Computed values

| Crystal | Space group | Case | Method | Result |
|---|---|---|---|---|
| Hg₃MgSTe₃ | R3m | - | PBE0-1/3 | calculated lowest direct bandgap 1.200 eV |
| CsSrBi | P4/nmm | - | HSEsol | calculated lowest direct bandgap 1.317 eV; directionally averaged hole effective mass (harmonic mean) 1.000 m₀; median optical transition energy E_med 3.448 eV |
| C₃H₇PO₂ | P1̄ | at 4 gigapascals | AK13 | calculated lowest direct bandgap 4.485 eV |
| Rb2GeBr2I2 | I4/mmm | - | HSEsol | calculated lowest direct bandgap 1.640 eV; directionally averaged hole effective mass (harmonic mean) 0.179 m₀ |
| Rb₃NbO₄ | I4̄2m | under biaxial strain of +4.5% in the (100) plane | DD-r2SCANH | calculated lowest direct bandgap 6.665 eV |
| In₄Ga₂Te₃Se₃ | P3m1 | under biaxial strain of +2.4% in the (0001) plane | HSE06+D3 | calculated lowest direct bandgap 0.528 eV; elastic strain energy 8.566 meV per atom; ⟨σ_∥⟩ (tension positive) 1.789 GPa |
| C₁₆H₆N₄O₄ | P2₁ | - | r2SCAN+D3(BJ) | calculated lowest direct bandgap 1.554 eV |
| CdAlPS | R3m | - | HSE | calculated lowest direct bandgap 2.832 eV; Hill-averaged shear modulus G_H 33.68 GPa; polycrystalline Young's modulus (Hill) 87.80 GPa; elastic modulus C11 122.8 GPa; elastic modulus C12 48.27 GPa; elastic modulus C13 45.48 GPa |